{"formula": "RhIn₆Ge₂", "sg": "#189", "xc": "r2SCAN meta-GGA", "average volume of rhodium atoms by Bader partitioning [Å^3]": 21.0, "average volume of indium atoms by Bader partitioning [Å^3]": 21.5, "average volume of germanium atoms by Bader partitioning [Å^3]": 24.2}
{"formula": "Sc4Ti3O12", "sg": "P1", "xc": "r2SCAN meta-GGA", "average volume of scandium atoms by Bader partitioning [Å^3]": 8.3, "average volume of titanium atoms by Bader partitioning [Å^3]": 7.0, "average volume of oxygen atoms by Bader partitioning [Å^3]": 12.4}
{"formula": "Zn₄OF₆", "sg": "#137", "xc": "r2SCAN meta-GGA", "average volume of zinc atoms by Bader partitioning [Å^3]": 9.0, "average volume of oxygen atoms by Bader partitioning [Å^3]": 13.1, "average volume of fluorine atoms by Bader partitioning [Å^3]": 11.7}
{"formula": "Ba₂CaO₂F₂", "sg": "#139", "xc": "r2SCAN meta-GGA", "average volume of barium atoms by Bader partitioning [Å^3]": 26.3, "average volume of calcium atoms by Bader partitioning [Å^3]": 10.8, "average volume of oxygen atoms by Bader partitioning [Å^3]": 15.4, "average volume of fluorine atoms by Bader partitioning [Å^3]": 18.6}
{"formula": "Ca₅Zn₄Ge", "sg": "#123", "xc": "r2SCAN meta-GGA", "average volume of calcium atoms by Bader partitioning [Å^3]": 15.2, "average volume of zinc atoms by Bader partitioning [Å^3]": 32.9, "average volume of germanium atoms by Bader partitioning [Å^3]": 34.9}
{"formula": "MgZrAuZn", "sg": "#216", "xc": "r2SCAN meta-GGA", "average volume of magnesium atoms by Bader partitioning [Å^3]": 5.8, "average volume of zirconium atoms by Bader partitioning [Å^3]": 15.2, "average volume of gold atoms by Bader partitioning [Å^3]": 30.3, "average volume of zinc atoms by Bader partitioning [Å^3]": 21.1}
{"formula": "C₁₀H₁₂I₄N₂Pb", "sg": "#14", "xc": "r2SCAN+rVV10", "average volume of nitrogen atoms by Bader partitioning [Å^3]": 12.7, "average volume of hydrogen atoms by Bader partitioning [Å^3]": 5.0, "average volume of lead atoms by Bader partitioning [Å^3]": 26.7, "average volume of carbon atoms by Bader partitioning [Å^3]": 11.1, "average volume of iodine atoms by Bader partitioning [Å^3]": 51.3}
{"formula": "WFe₂Ni₉", "sg": "#123", "xc": "r2SCAN meta-GGA", "average volume of tungsten atoms by Bader partitioning [Å^3]": 13.2, "average volume of iron atoms by Bader partitioning [Å^3]": 10.3, "average volume of nickel atoms by Bader partitioning [Å^3]": 11.1}
{"formula": "Cs2AgClF8", "sg": "Immm", "xc": "r2SCAN meta-GGA", "average volume of cesium atoms by Bader partitioning [Å^3]": 33.3, "average volume of silver atoms by Bader partitioning [Å^3]": 14.4, "average volume of chlorine atoms by Bader partitioning [Å^3]": 16.1, "average volume of fluorine atoms by Bader partitioning [Å^3]": 15.1}
{"formula": "C₁₅H₁₀ClNOS₂", "sg": "#2", "xc": "r2SCAN+rVV10", "average volume of carbon atoms by Bader partitioning [Å^3]": 10.1, "average volume of hydrogen atoms by Bader partitioning [Å^3]": 6.4, "average volume of oxygen atoms by Bader partitioning [Å^3]": 17.6, "average volume of nitrogen atoms by Bader partitioning [Å^3]": 15.4, "average volume of sulfur atoms by Bader partitioning [Å^3]": 25.0, "average volume of chlorine atoms by Bader partitioning [Å^3]": 30.1}
{"formula": "MgCu₂Au₂", "sg": "#12", "xc": "r2SCAN meta-GGA", "average volume of magnesium atoms by Bader partitioning [Å^3]": 5.4, "average volume of copper atoms by Bader partitioning [Å^3]": 13.5, "average volume of gold atoms by Bader partitioning [Å^3]": 21.5}
{"formula": "Li3Mn3RhS8", "sg": "R-3m", "xc": "r2SCAN meta-GGA", "average volume of lithium atoms by Bader partitioning [Å^3]": 3.6, "average volume of manganese atoms by Bader partitioning [Å^3]": 9.6, "average volume of rhodium atoms by Bader partitioning [Å^3]": 13.6, "average volume of sulfur atoms by Bader partitioning [Å^3]": 25.0}
{"formula": "Mo3Mn8Ir", "sg": "P3m1", "xc": "r2SCAN meta-GGA", "average volume of molybdenum atoms by Bader partitioning [Å^3]": 15.7, "average volume of manganese atoms by Bader partitioning [Å^3]": 11.4, "average volume of iridium atoms by Bader partitioning [Å^3]": 20.1}
{"formula": "Ga₄GeSb₂Te", "sg": "#121", "xc": "r2SCAN+rVV10", "average volume of gallium atoms by Bader partitioning [Å^3]": 20.2, "average volume of germanium atoms by Bader partitioning [Å^3]": 26.7, "average volume of antimony atoms by Bader partitioning [Å^3]": 35.9, "average volume of tellurium atoms by Bader partitioning [Å^3]": 39.2}
{"formula": "Mg₃Co₂O₇", "sg": "#36", "xc": "r2SCAN+U", "average volume of magnesium atoms by Bader partitioning [Å^3]": 4.6, "average volume of cobalt atoms by Bader partitioning [Å^3]": 6.7, "average volume of oxygen atoms by Bader partitioning [Å^3]": 11.8}
{"formula": "HfPtGa₆", "sg": "#166", "xc": "r2SCAN meta-GGA", "average volume of hafnium atoms by Bader partitioning [Å^3]": 15.8, "average volume of platinum atoms by Bader partitioning [Å^3]": 24.2, "average volume of gallium atoms by Bader partitioning [Å^3]": 17.7}
{"formula": "Ti6InGa", "sg": "P-6m2", "xc": "r2SCAN meta-GGA", "average volume of titanium atoms by Bader partitioning [Å^3]": 14.7, "average volume of indium atoms by Bader partitioning [Å^3]": 26.2, "average volume of gallium atoms by Bader partitioning [Å^3]": 23.2}
{"formula": "C₈H₁₈F₆O₆P₂S₂", "sg": "#166", "xc": "r2SCAN+rVV10", "average volume of carbon atoms by Bader partitioning [Å^3]": 10.6, "average volume of hydrogen atoms by Bader partitioning [Å^3]": 5.5, "average volume of phosphorus atoms by Bader partitioning [Å^3]": 8.5, "average volume of oxygen atoms by Bader partitioning [Å^3]": 18.7, "average volume of sulfur atoms by Bader partitioning [Å^3]": 4.8, "average volume of fluorine atoms by Bader partitioning [Å^3]": 14.4}
{"formula": "Zr2MoRu", "sg": "P4/mmm", "xc": "r2SCAN meta-GGA", "average volume of zirconium atoms by Bader partitioning [Å^3]": 13.9, "average volume of molybdenum atoms by Bader partitioning [Å^3]": 21.8, "average volume of ruthenium atoms by Bader partitioning [Å^3]": 22.0}
{"formula": "VRuP₂", "sg": "#26", "xc": "r2SCAN meta-GGA", "average volume of vanadium atoms by Bader partitioning [Å^3]": 9.3, "average volume of ruthenium atoms by Bader partitioning [Å^3]": 14.1, "average volume of phosphorus atoms by Bader partitioning [Å^3]": 15.2}
{"formula": "Ni₂Pt", "sg": "#71", "xc": "r2SCAN meta-GGA", "average volume of nickel atoms by Bader partitioning [Å^3]": 10.3, "average volume of platinum atoms by Bader partitioning [Å^3]": 16.4}
{"formula": "Cu₃MnCr₈Se₁₆", "sg": "#160", "xc": "r2SCAN meta-GGA", "average volume of copper atoms by Bader partitioning [Å^3]": 15.0, "average volume of manganese atoms by Bader partitioning [Å^3]": 14.5, "average volume of chromium atoms by Bader partitioning [Å^3]": 10.6, "average volume of selenium atoms by Bader partitioning [Å^3]": 26.5}
{"formula": "BaPd₂F₆", "sg": "#139", "xc": "r2SCAN meta-GGA", "average volume of barium atoms by Bader partitioning [Å^3]": 23.9, "average volume of palladium atoms by Bader partitioning [Å^3]": 14.3, "average volume of fluorine atoms by Bader partitioning [Å^3]": 14.4}
{"formula": "Sr2MnO3Cl", "sg": "P4/nmm", "xc": "r2SCAN+U", "average volume of strontium atoms by Bader partitioning [Å^3]": 16.4, "average volume of manganese atoms by Bader partitioning [Å^3]": 8.3, "average volume of oxygen atoms by Bader partitioning [Å^3]": 13.8, "average volume of chlorine atoms by Bader partitioning [Å^3]": 27.7}
{"formula": "HfNi5B2", "sg": "Immm", "xc": "r2SCAN meta-GGA", "average volume of hafnium atoms by Bader partitioning [Å^3]": 12.4, "average volume of nickel atoms by Bader partitioning [Å^3]": 10.7, "average volume of boron atoms by Bader partitioning [Å^3]": 8.3}
{"formula": "ordered K₀.₅NaLi₀.₅FeTiSi₄O₁₂", "sg": "#9", "xc": "r2SCAN+U", "average volume of potassium atoms by Bader partitioning [Å^3]": 19.5, "average volume of sodium atoms by Bader partitioning [Å^3]": 8.8, "average volume of lithium atoms by Bader partitioning [Å^3]": 2.8, "average volume of iron atoms by Bader partitioning [Å^3]": 9.5, "average volume of titanium atoms by Bader partitioning [Å^3]": 7.0, "average volume of silicon atoms by Bader partitioning [Å^3]": 2.8}
{"formula": "TiNbC", "sg": "#166", "xc": "r2SCAN meta-GGA", "average volume of titanium atoms by Bader partitioning [Å^3]": 12.8, "average volume of niobium atoms by Bader partitioning [Å^3]": 15.8, "average volume of carbon atoms by Bader partitioning [Å^3]": 12.6}
{"formula": "Ta₅VC₆", "sg": "#12", "xc": "r2SCAN meta-GGA", "average volume of tantalum atoms by Bader partitioning [Å^3]": 10.5, "average volume of vanadium atoms by Bader partitioning [Å^3]": 8.3, "average volume of carbon atoms by Bader partitioning [Å^3]": 11.6}
{"formula": "RhZn₁₅", "sg": "#187", "xc": "r2SCAN meta-GGA", "average volume of rhodium atoms by Bader partitioning [Å^3]": 17.9, "average volume of zinc atoms by Bader partitioning [Å^3]": 13.6}
{"formula": "YPdSb", "sg": "#186", "xc": "r2SCAN meta-GGA", "average volume of yttrium atoms by Bader partitioning [Å^3]": 15.8, "average volume of palladium atoms by Bader partitioning [Å^3]": 22.8, "average volume of antimony atoms by Bader partitioning [Å^3]": 28.9}
{"formula": "CaNi2SiP", "sg": "I4mm", "xc": "r2SCAN meta-GGA", "average volume of calcium atoms by Bader partitioning [Å^3]": 12.1, "average volume of nickel atoms by Bader partitioning [Å^3]": 13.3, "average volume of silicon atoms by Bader partitioning [Å^3]": 15.1, "average volume of phosphorus atoms by Bader partitioning [Å^3]": 19.0}
{"formula": "MnAg₃Au₁₂", "sg": "#123", "xc": "r2SCAN meta-GGA", "average volume of manganese atoms by Bader partitioning [Å^3]": 11.1, "average volume of silver atoms by Bader partitioning [Å^3]": 15.2, "average volume of gold atoms by Bader partitioning [Å^3]": 18.4}